First-principles data

According to rev-vdW-DF2 with HSE06 band edges, the K(Mo) defect in 3R-MoS2 (#160) (Δμi = 0 for all elements, relative to the elemental phases) (remark: not checked against measurements) has a formation energy (EF = Eg/2) of 6.94 eV and an equilibrium charge state for a mid-gap Fermi level of -1 e.
According to r2SCAN with HSE06 band edges, the P(i) defect in cubic La2O3 (Δμi = 0 for all elements, relative to the elemental phases) (remark: a lower state may be missing; not checked against measurements) has a formation energy (EF = Eg/2) of 0.43 eV and an equilibrium charge state for a mid-gap Fermi level of 3 e.
At the HSE level, the Mn(i) defect in cubic AlSb (Δμi = 0 for all elements, relative to the elemental phases) (remark: a lower state may be missing; a hybrid suits this metal reservoir poorly; not checked against measurements) shows a formation energy (EF = Eg/2) of 1.29 eV, an equilibrium charge state for a mid-gap Fermi level of 1 e, an energy of formation for net charge +2 with the electron chemical potential at the VBM of -0.41 eV and an energy of formation for net charge +1 with the electron chemical potential at the VBM of 0.41 eV.
At the r2SCAN with HSE06 band edges level, the Pt(Pb) defect in TiZrPb2O6 (#160) (Wyckoff 3a site with 9 O neighbours, mean distance 2.77 Å, chemical potentials set to the elemental phases) (remark: not checked against measurements) shows a formation energy (EF = Eg/2) of 2.72 eV and an equilibrium charge state for a mid-gap Fermi level of 0.00 e.
According to r2SCAN with HSE06 band edges, Gd on Al's site in YAG (Y3Al5O12) (Ia-3d) (on the 16a site with 6 O neighbours at a mean 1.92 Å, with the pure elements as reservoirs) (remark: the guest's 4f shell is frozen; not checked against measurements) has a formation energy (EF = Eg/2) of 0.61 eV and an equilibrium charge state for a mid-gap Fermi level of 0.00 e.
According to r2SCAN with HSE06 band edges, the Co(i) defect in ZrHfO4 (#65) (Δμi = 0 for all elements, relative to the elemental phases) (remark: a lower state may be missing; not checked against measurements) has a formation energy (EF = Eg/2) of 1.30 eV and an equilibrium charge state for a mid-gap Fermi level of 2 e.
At the HSE level, the O(i) defect in Ge4SeS3 (#2) (ordered compound, μi set to the pure elements) (remark: a lower state may be missing; not checked against measurements) shows a formation energy (EF = Eg/2) of -1.20 eV, an equilibrium charge state for a mid-gap Fermi level of 0.00 e, an energy of formation for net charge 0 with the electron chemical potential at the VBM of -1.20 eV and an energy of formation for net charge -2 with the electron chemical potential at the VBM of 1.08 eV.
According to r2SCAN with HSE06 band edges, Mg on Zn's site in Zn4SeS3 (P-43m) (an ordered alloy, with the pure elements as reservoirs) (remark: not checked against measurements) has a formation energy (EF = Eg/2) of -1.20 eV and an equilibrium charge state for a mid-gap Fermi level of 0.00 e.
At the HSE level, the Pd(i) defect in Al7ScN8 (#8) (ordered compound, μi set to the pure elements) (remark: a lower state may be missing; not converged with the cell's size; a hybrid suits this metal reservoir poorly; not checked against measurements) shows a formation energy (EF = Eg/2) of 4.59 eV, an equilibrium charge state for a mid-gap Fermi level of 0.00 e, an energy of formation for net charge 0 with the electron chemical potential at the VBM of 4.59 eV and an energy of formation for net charge -2 with the electron chemical potential at the VBM of 15.03 eV.
At the r2SCAN with HSE06 band edges level, the Be(Y) defect in Al3YN4 (#8) (ordered compound, μi set to the pure elements) (remark: not checked against measurements) shows a formation energy (EF = Eg/2) of 0.91 eV and an equilibrium charge state for a mid-gap Fermi level of -1 e.
At the rev-vdW-DF2 with HSE06 band edges level, Pb on Dy's site in Dy2O3 (Ia-3) (on the 8a site with 6 O neighbours at a mean 2.28 Å, with the pure elements as reservoirs) (remark: the guest's 4f shell is frozen; not checked against measurements) shows a formation energy (EF = Eg/2) of 6.71 eV and an equilibrium charge state for a mid-gap Fermi level of -1 e.
According to r2SCAN with HSE06 band edges, the Er(Zn) defect in zinc-blende ZnS (Δμi = 0 for all elements, relative to the elemental phases) (remark: the guest's 4f shell is frozen; not checked against measurements) has a formation energy (EF = Eg/2) of -1.81 eV and an equilibrium charge state for a mid-gap Fermi level of 1 e.
At the rev-vdW-DF2 with HSE06 band edges level, the Ir(Sn) defect in ordered inverse spinel SnZn2O4 (#91) (Δμi = 0 for all elements, relative to the elemental phases) (remark: not checked against measurements) shows a formation energy (EF = Eg/2) of 2.95 eV and an equilibrium charge state for a mid-gap Fermi level of 1 e.
At the HSE level, Re on In's site in wurtzite InN (P63mc) (with the pure elements as reservoirs) (remark: an unsure finite-size correction; a hybrid suits this metal reservoir poorly; not checked against measurements) shows a formation energy (EF = Eg/2) of -1.59 eV, an equilibrium charge state for a mid-gap Fermi level of 4 e and an energy of formation for net charge +4 with the electron chemical potential at the VBM of -2.95 eV.
At the HSE level, the Au(Sb) defect in stibnite Sb2S3 (at the 4c position, 6 × S at ⟨d⟩ = 2.84 Å, Δμ = 0 for every species exchanged, relative to its elemental phase) (remark: not checked against measurements) shows a formation energy (EF = Eg/2) of 1.05 eV, an equilibrium charge state for a mid-gap Fermi level of -2 e, an energy of formation for net charge +2 with the electron chemical potential at the VBM of 0.66 eV, an energy of formation for net charge 0 with the electron chemical potential at the VBM of 1.35 eV and an energy of formation for net charge -2 with the electron chemical potential at the VBM of 2.89 eV.
At the rev-vdW-DF2 with HSE06 band edges level, Si on Ga's site in Ga3AlP4 (P-43m) (an ordered alloy, with the pure elements as reservoirs) (remark: not checked against measurements) shows a formation energy (EF = Eg/2) of 0.73 eV and an equilibrium charge state for a mid-gap Fermi level of 1 e.